Calculated properties

F substituting for S next to C substituting for S in molybdenite (MoS2) (No. 194) (2H polytype, at the measured lattice, charge 0, C3v symmetry) was studied in GGA-PBEsol, where its average C–Mo bond length over 3 bonds to the defect C equals 1.992 angstrom and its average F–Mo bond length over 3 bonds to the defect F equals 2.294 angstrom.
Within HSE06 + transition-state theory with a kT/h prefactor, a threefold-coordinated Si atom with one dangling bond and three Si neighbours, near the interface between HfSiO4 and Si(001) (0.6 Å into the Si from interface 1, the upper (001) face of Si against HfSiO4, total charge -1, reaction: Si-H + H in a bond of the channel → bare Si + H2) (remark: one path at one site in one model; the bonds that change differ from those named; an end point may not be fully relaxed; this method missed its lab check) is found to have a log10 of the forward rate constant (s⁻¹) from the ZPE-corrected barrier at 125 °C of 3.0, a log10 of the forward rate constant (s⁻¹) from the ZPE-corrected barrier at 400 °C of 7.3, a zero-point-corrected log10 of the reverse reaction rate in s⁻¹ at 125 °C of 2.7 and a zero-point-corrected log10 of the reverse reaction rate in s⁻¹ at 400 °C of 7.1.
An O atom (neighbours Zn at 1.95 Å (which has 4 O), In at 2.13 Å (5 O), In at 2.16 Å (5 O), In at 2.17 Å (6 O); 2.59 Å from the defect) at an O vacancy (charge 0; the missing O was bonded to 4 In; nearest metals In at 2.0 Å, In at 2.1 Å, In at 2.2 Å, In at 2.6 Å and Ga at 3.5 Å) in amorphous In-Ga-Zn-O (In:Ga:Zn = 3:1:2) (1 eV broadening, energy scale calibrated to ZnO's measured peak) was studied in r2SCAN with a full core hole (remark: not checked against measurements; a learned potential made the glass; includes a lasting rearrangement of the glass), where its maximum cross-section σ_max of the 1st of 3 O K-edge absorption peaks equals 0.82 Mb, its O K-edge absorption cross section at the 2nd of 3 peaks equals 0.71 Mb and its photoabsorption cross-section σ at the 3rd of 3 O K-edge peaks equals 0.86 Mb.
Ir_i in amorphous Si4O5N2 (charge +1, Fermi level at mid-gap, mean over cells' lowest sites) was studied in r²SCAN (remark: not checked against measurements; a learned potential made the glass), where its solution energy with respect to elemental bulk Ir equals 3.66 eV and its solution energy relative to a free Ir atom equals -3.44 eV.
Zn on Al's site next to Zr on Al's site in α-Al2O3 (R-3c) (charge +1, spin 1/2, about C1 symmetry, nucleus: Al with 6 O at 1.85 to 1.96 Å, 1.93 Å from the atom with the most spin) was studied in r2SCAN on HSE06 geometries (remark: the isotropic part lacks core polarization), where its isotropic ²⁷Al HFCC equals -13.4 MHz and its ²⁷Al anisotropic hyperfine constant b (A∥ = a + 2b) equals 0.63 MHz.
4-atom rhenium cluster on the (111) surface of iridium (lowest flat-lying form) was studied in r2SCAN+rVV10, where its minimum Re-Re interatomic distance in the cluster equals 2.36 angstrom, its shortest distance to a surface Ir atom equals 2.46 angstrom, its net Bader charge of the cluster equals 1.22 e, its m_s of the cluster (Hirshfeld, net) equals 0.0 μ_B and its adhesion energy from a single-point free-cluster reference at the supported geometry (positive if bound) equals 14.62 eV.
An isolated [100] nanowire with a diameter of 0.63 nm, made of Cu3Al (No. 59) (with the a axis shorter than b, 11 atoms per repeat, as Al3Cu8) was studied in RPBE on rescaled r2SCAN geometries, where its density of states at the Fermi level equals 0.536 states/(eV atom).
Within binary-encounter-Bethe (BEB) theory on G0W0 levels//ωB97X-D3(BJ), gaseous ClCO (name: chloroformyl radical) (remark: not checked against measurements) is found to have a total ionisation cross section σ_ion for 100 eV electrons of 6.12 Å², a total ionisation cross section σ_ion for 200 eV electrons of 5.01 Å², a total ionisation cross section σ_ion for 500 eV electrons of 3.01 Å² and a total ionisation cross section σ_ion for 1000 eV electrons of 1.84 Å².
Within GGA-PBEsol, diffusion of the pair of substitutional Cl and a vacancy on Ti sites along the (011) twin boundary in C54 TiSi2 (with a the shortest axis and c the longest) (remark: not checked against measurements; the defect's lowest form includes an antisite, and might come apart) is found to have a diffusion barrier along [01-1] of 3.18 eV.
Within r²SCAN, the recoil ejection of Hf from the surface of fluorinated monoclinic HfO2(001), with 7.6 bridging F per nm² (kick 50° from the outward normal at a random open azimuth to the Hf atom, which has 4 Hf-O and 2 Hf-F bonds to the surface and lies 1.13 Å below the highest atom, 1.06 nm² cell at 0 K) (remark: not checked against measurements) is found to have a neutral Hf removal energy at frozen geometry of 25.41 eV.
Within harmonic transition-state theory on RPBE//rev-vdW-DF2, Al(CH3)3* + MoO2I2* → Al(CH3)3I* + MoO2I* on Mo(111) (remark: a pose with a barely broken bond is lower; the barrier may be far too high, as the path may not begin at the reactant's lowest pose; only an estimate, as no saddle converged; further bonds break past the saddle) is found to have a log10 of the reverse reaction rate per site in s⁻¹ at unit coverages and 300 °C of -1.0.
Within r²SCAN, sulfur on the carbon sublattice at the C-core Lomer dislocation in SiC (No. 216) (Burgers vector 1/2⟨110⟩, line along ⟨110⟩, glide plane (001), core structure: 5/7 ring, one defect per 12.3 Å of line) (remark: this method missed its lab check in Si; the crystal between the cell's cores is strongly sheared) is found to have a dislocation binding energy for a Fermi level 0.34 eV above the valence band maximum, positive if attractive of 1.03 eV and a dislocation binding energy for a Fermi level 1.66 eV above the valence band maximum, positive if attractive of 1.32 eV.